Computed values

Q: What does PBEsol give for wurtzite-type GaN with magnesium substituted on 8.33% and germanium on 8.33% of the cation sites (fully relaxed, single Ga$_{40}$Mg$_{4}$Ge$_{4}$N$_{48}$ SQS) (remark: not checked against measurements)?
A: The thickness-extensional coupling factor squared, k_t² is 1.7 %.

Task: estimate the LDA result for wurtzite-type Al$_{0.75}$Sc$_{0.25}$N with zinc substituted on 4.17% and hafnium on 4.17% of the cation sites (fully relaxed, single Al$_{32}$Sc$_{12}$Hf$_{2}$Zn$_{2}$N$_{48}$ SQS) (remark: the same calculation in r2SCAN+rVV10 missed its lab check).
Answer: thickness-extensional coupling factor squared, k_t² 21.6 %

Task: estimate the r2SCAN+rVV10 result for wurtzite-type AlN with magnesium substituted on 16.7% and tantalum on 8.33% of the cation sites ((0001) thin film under +2% biaxial strain, one quasirandom Al$_{36}$Mg$_{8}$Ta$_{4}$N$_{48}$ supercell) (remark: this method missed its lab check).
Answer: thickness-extensional coupling factor squared, k_t² 20.4 %

Q: What does LDA give for wurtzite Al$_{0.75}$Sc$_{0.25}$N in which Si replaces 2.08% of the cations and C replaces 2.08% of the anions (fully relaxed, single Al$_{35}$Sc$_{12}$SiCN$_{47}$ SQS) (remark: the same calculation in r2SCAN+rVV10 missed its lab check)?
A: The thickness-extensional coupling factor squared, k_t² is 20.4 %.

Task: estimate the HSE06 result for wurtzite ZnO doped with 8.33% Mg on the cation sites (fully relaxed, single Zn$_{44}$Mg$_{4}$O$_{48}$ SQS) (remark: not checked against measurements).
Answer: thickness-extensional coupling factor squared, k_t² 7.9 %

Task: estimate the LDA result for wurtzite AlN in which Be replaces 2.08% of the cations and O replaces 2.08% of the anions (fully relaxed, single Al$_{47}$BeN$_{47}$O SQS) (remark: the same calculation in r2SCAN+rVV10 missed its lab check).
Answer: thickness-extensional coupling factor squared, k_t² 8.2 %

Q: What does LDA give for wurtzite Al0.75Sc0.25N with Y on 16.7% of the cation sites ((0001) film at 0% biaxial strain, one quasi-random Al28Sc12Y8N48 cell) (remark: the same calculation in r2SCAN+rVV10 missed its lab check)?
A: The thickness-extensional coupling factor squared, k_t² is 25.5 %.

Task: estimate the PBEsol result for wurtzite-type Al$_{0.75}$Sc$_{0.25}$N with magnesium substituted on 2.08% and zirconium on 2.08% of the cation sites (fully relaxed, single Al$_{34}$Sc$_{12}$ZrMgN$_{48}$ SQS) (remark: the same calculation in r2SCAN+rVV10 missed its lab check).
Answer: thickness-extensional coupling factor squared, k_t² 18.5 %